Compound  Case  Theory  Remark  Result
amorphous InGaZnO_x (In/Ga/Zn molar ratio 5/1/3)  O atom (bonded to 2 In and 2 Zn; to 3 In and 2 Zn without the defect; 3.06 Å from the defect) at an O vacancy (charge 0; the missing O was bonded to 2 In, 1 Ga and 1 Zn; nearest metals Ga at 1.7 Å, Zn at 1.7 Å, In at 2.5 Å, In at 3.0 Å and Ga at 3.5 Å)  LAK on r2SCAN geometries  such values missed their lab check; a learned potential made the glass  ¹⁷O quadrupolar coupling constant C_Q 2.20 MHz
a-InGaZnO4 at a low density of 5.24 g/cm³  O atom (neighbours Ga at 1.81 Å (which has 2 O), Zn at 1.95 Å (4 O), Zn at 1.96 Å (4 O); 2.84 Å from the defect) at an O vacancy holding one H (charge -1; as H on metal; the missing O was bonded to 2 Ga and 1 Zn; nearest metals Ga at 1.7 Å, Ga at 1.8 Å, Zn at 3.1 Å, Zn at 3.3 Å and In at 3.4 Å)  DFT (r2SCAN)  such values missed their lab check; a learned potential made the glass; metals trap two of the electrons, and in HSE06 such forms are almost never as stable as charge +1  ¹⁷O quadrupolar coupling constant C_Q -4.19 MHz; η (EFG) 0.64
amorphous InGaZnO_x (In/Ga/Zn molar ratio 2/1/2)  O atom (bonded to 2 Ga and 1 Zn; 3.03 Å from the defect) at an O vacancy (charge +2; the missing O was bonded to 1 Ga and 3 Zn; nearest metals Ga at 1.8 Å, Zn at 2.0 Å, Zn at 2.2 Å, Zn at 2.7 Å and In at 3.6 Å)  LAK on r2SCAN geometries  such values missed their lab check; a learned potential made the glass  ¹⁷O quadrupolar coupling constant C_Q -4.43 MHz
amorphous In-Zn oxide (In:Zn = 1:2)  O atom (bonded to 1 In and 3 Zn at 1.93 to 2.16 Å), defect-free, quenched sample 1  HSE06 on r2SCAN geometries  such values missed their lab check; a learned potential made the glass  ¹⁷O quadrupolar coupling constant C_Q -2.51 MHz
amorphous InGaZnO_x (In/Ga/Zn molar ratio 1/2/1)  O atom (bonded to 1 In and 2 Ga; 2.74 Å from the defect) at an O vacancy (charge +2; the missing O was bonded to 2 Ga and 1 Zn; nearest metals Zn at 2.1 Å, Ga at 2.7 Å, Ga at 2.9 Å, Ga at 3.3 Å and Ga at 3.3 Å)  LAK on r2SCAN geometries  such values missed their lab check; a learned potential made the glass; includes a lasting rearrangement of the glass  ¹⁷O quadrupolar coupling constant C_Q 4.55 MHz
amorphous InGaZnO_x (In/Ga/Zn molar ratio 1/3/6)  O atom (bonded to 4 Zn; 3.68 Å from the defect) at an O vacancy (charge 0; the missing O was bonded to 1 Ga and 3 Zn; nearest metals Ga at 1.6 Å, Zn at 1.6 Å, Zn at 1.9 Å, Zn at 2.5 Å and Zn at 3.3 Å)  HSE06 on r2SCAN geometries  such values missed their lab check; a learned potential made the glass  ¹⁷O quadrupolar coupling constant C_Q 2.43 MHz
amorphous InGaZnO_x (In/Ga/Zn molar ratio 5/1/6)  O atom (bonded to 1 In and 3 Zn; 3.46 Å from the defect) at an O vacancy holding two H (charge 0; as two H on metals; the missing O was bonded to 2 In and 1 Ga; nearest metals Ga at 1.8 Å, In at 2.1 Å, Zn at 3.0 Å, In at 3.2 Å and Zn at 3.4 Å)  HSE06 on r2SCAN geometries  such values missed their lab check; a learned potential made the glass; includes a lasting rearrangement of the glass  ¹⁷O quadrupolar coupling constant C_Q 1.94 MHz
amorphous In2O3  O atom (bonded to 3 In; 3.03 Å from the defect) at an O vacancy holding one H (charge +1; as H on metal; the missing O was bonded to 3 In; nearest metals In at 1.9 Å, In at 2.0 Å, In at 2.9 Å, In at 3.6 Å and In at 3.7 Å)  LAK on r2SCAN geometries  such values missed their lab check; a learned potential made the glass  ¹⁷O quadrupolar coupling constant C_Q 4.33 MHz
amorphous Ga-Zn oxide (Ga:Zn = 5:1)  O atom (bonded to 2 Ga and 2 Zn; 3.67 Å from the defect) at an O vacancy (charge 0; the missing O was bonded to 2 Ga and 2 Zn; nearest metals Ga at 1.5 Å, Ga at 1.7 Å, Zn at 2.5 Å, Zn at 2.6 Å and Ga at 3.3 Å)  LAK on r2SCAN geometries  such values missed their lab check; a learned potential made the glass  ¹⁷O quadrupolar coupling constant C_Q 3.83 MHz
amorphous In-Ga-Zn oxide (In:Ga:Zn = 10:1:1)  O atom (bonded to 4 In; 2.94 Å from the defect) at an O vacancy holding one H (charge -1; as H on metal; the missing O was bonded to 3 In; nearest metals In at 2.1 Å, In at 2.2 Å, In at 2.4 Å, Ga at 2.9 Å and In at 3.5 Å)  LAK on r2SCAN geometries  such values missed their lab check; a learned potential made the glass; it may ionize in a larger cell; metals trap two of the electrons, and in HSE06 such forms are almost never as stable as charge +1; includes a lasting rearrangement of the glass; the sign means little, as η is near 1  ¹⁷O quadrupolar coupling constant C_Q 1.72 MHz
amorphous InGaZnO_x (In/Ga/Zn molar ratio 1/3/2)  O atom (bonded to 1 Ga and 3 Zn; 3.32 Å from the defect) at an O vacancy (charge +2; the missing O was bonded to 1 In, 1 Ga and 2 Zn; nearest metals In at 2.4 Å, Zn at 2.5 Å, Zn at 2.8 Å, Ga at 3.0 Å and Ga at 3.3 Å)  LAK on r2SCAN geometries  such values missed their lab check; a learned potential made the glass; the sign means little, as η is near 1  ¹⁷O quadrupolar coupling constant C_Q 3.81 MHz
amorphous GaZnO_x (Ga/Zn = 1/1)  O atom (bonded to 2 Ga and 1 Zn; 2.57 Å from the defect) at interstitial H (charge -1; as a hydroxyl; nearest metals Ga at 2.4 Å, Ga at 2.5 Å, Zn at 2.5 Å, Ga at 2.7 Å and Ga at 2.9 Å)  HSE06 on r2SCAN geometries  such values missed their lab check; a learned potential made the glass; metals trap two of the electrons, and in HSE06 such forms are almost never as stable as charge +1; includes a lasting rearrangement of the glass  ¹⁷O quadrupolar coupling constant C_Q 5.95 MHz